Calculated properties

| Formula | Symmetry | Case | Method | Remark | Result | experiment |
|---|---|---|---|---|---|---|
| Co2RuPdSi8 | Pmm2 | - | AM05 | - | DOS within ~0.4 eV of E_F 0.394 states/eV per atom | - |
| Ta₃Mo₃C₄Si₂ | P3̄m1 | - | DFT (PBEsol) | - | DOS within ~0.4 eV of E_F 0.542 states/eV per atom | - |
| Zr₅CuPb₃ | P6₃/mcm | +1% equibiaxial strain in (101̄0) | DFT-LDA | - | DOS within ~0.4 eV of E_F 0.807 states/eV per atom | - |
| VPt₂Si₃ | Pmc2₁ | - | r2SCAN meta-GGA | - | DOS within ~0.4 eV of E_F 0.305 states/eV per atom | - |
| Ta2NbMoCo8 | P3m1 | +1.6% uniaxial strain along [0001] | r2SCAN meta-GGA | - | DOS within ~0.4 eV of E_F 1.081 states/eV per atom; DOS spin polarization near E_F -30.05 %; maximum spin magnetic moment on a single atom 1.885 μB | - |
| Te | P4/mmm | - | MS2 | - | DOS within ~0.4 eV of E_F 0.571 states/eV per atom | - |
| Re₂RuPtSi₂ | Pmn2₁ | - | DFT (PBEsol) | - | DOS within ~0.4 eV of E_F 0.552 states/eV per atom | - |
| HfMn₄Al₈ | I4/mmm | sheared by +2.25% between the [110] and [001] axes | DFT-LDA | - | DOS within ~0.4 eV of E_F 0.675 states/eV per atom | - |
| ReMoSe₄ | P3̄m1 | same cell size and shape as SnMoSe₄ | DFT-LDA | - | DOS within ~0.4 eV of E_F 0.422 states/eV per atom | - |
| Ge₂Sn | P3m1 | - | WC | - | DOS within ~0.4 eV of E_F 0.134 states/eV per atom | - |
| La₃FeAl₂O₉ | Cmmm | +3% equibiaxial strain in (001) | DFT (PBEsol) | - | DOS within ~0.4 eV of E_F 0.169 states/eV per atom; DOS spin polarization near E_F -47.44 %; maximum spin magnetic moment on a single atom 3.206 μB; average in-plane normal stress (+ tensile, − compressive) 7.081 GPa | - |
| Fe | I4/mmm | - | r2SCAN meta-GGA | - | DOS within ~0.4 eV of E_F 1.074 states/eV per atom; maximum spin magnetic moment on a single atom 2.539 μB | Fe (γ (fcc)): ordered moment 0.7 μB (for Fe, precipitates in fcc copper, 1.5-4.6 K, neutron diffraction) |
| CuRh₂O₄ | Fd3̄m | - | DFT (PBE) | doubtful | DOS within ~0.4 eV of E_F 0.643 states/eV per atom; DOS spin polarization near E_F -29.09 % | - |
| WSiC₂ | P3m1 | sheared by +2.25% between the [112̄0] and [0001] axes | DFT (PBEsol) | - | DOS within ~0.4 eV of E_F 0.326 states/eV per atom; E(ε) − E(0) 0.497 meV atom⁻¹; shear stress component -0.295 GPa | - |
| TaNb₂N₃ | P2₁/m | under uniaxial strain of -2% in the [001] direction | DFT (PBE) | - | DOS within ~0.4 eV of E_F 0.413 states/eV per atom | - |
| AgIn₅S₈ | F4̄3m | +1% equibiaxial strain in (001) | DFT (PBEsol) | doubtful | DOS within ~0.4 eV of E_F 0.036 states/eV per atom | - |
| ordered NiSi₀.₂₅Ge₀.₇₅ | Pmn2₁ | - | DFT-LDA | - | DOS within ~0.4 eV of E_F 0.292 states/eV per atom | - |
| NbW₂MoSe₈ | P6̄m2 | -3% equibiaxial strain in (0001) | PW91 | doubtful | DOS within ~0.4 eV of E_F 0.242 states/eV per atom | - |
| LiMg₂Mn₃O₈ | R3m | at a pressure of 10 GPa | DFT (PBEsol) | - | DOS within ~0.4 eV of E_F 0.199 states/eV per atom; DOS spin polarization near E_F -95.62 %; maximum spin magnetic moment on a single atom 2.465 μB | - |
| ordered Ta₀.₅Nb₀.₅O₂ | P2₁/c | -1% equibiaxial strain in (010) | DFT (PBE) | - | DOS within ~0.4 eV of E_F 0.431 states/eV per atom; E(ε) − E(0) 2.043 meV atom⁻¹; average in-plane normal stress (+ tensile, − compressive) -2.550 GPa | - |
| Hf2MoMnAl2 | Amm2 | -1% biaxial strain in the (010) plane | DFT (PBE) | - | DOS within ~0.4 eV of E_F 0.825 states/eV per atom; DOS spin polarization near E_F -3.05 %; maximum spin magnetic moment on a single atom 2.417 μB; E(ε) − E(0) 2.924 meV atom⁻¹; average in-plane normal stress (+ tensile, − compressive) -2.752 GPa | - |
| Ge₂Si₅C₅ | Cm | - | r2SCAN meta-GGA | - | DOS within ~0.4 eV of E_F 0.262 states/eV per atom | - |
| ordered Sn₀.₅Si₂.₅Ge₂C | Cm | under uniaxial strain of +2.4% in the [100] direction, other dimensions fixed | DFT (PBEsol) | - | DOS within ~0.4 eV of E_F 0.077 states/eV per atom | - |
| Co₄NiSi₁₀ | Immm | - | DFT (PBEsol) | - | DOS within ~0.4 eV of E_F 0.291 states/eV per atom | - |